Computed values

A surface Ni atom (bonded to 6 Al and 4 Ni, and to Ge of the adsorbate; 0.1 Å below the adsorbate-free surface's top heavy atom) beside reacted GeCl4 (split into Cl3Ge (on Al and Ni) and Cl (on Al and Ni)) on bare NiAl(110) surface (coverage 1.08 per nm²) was studied in r2SCAN+rVV10 (remark: other products may be lower), where its minimum bond distance r_min(Ni–Al) equals 2.43 Å, its d_max(Ni–Al) equals 2.57 Å, its shortest Ni–Ni bond length equals 2.76 Å, its Ni-Ni bond length (max) equals 2.94 Å and its surface–adsorbate Ni–Ge bond length equals 2.22 Å.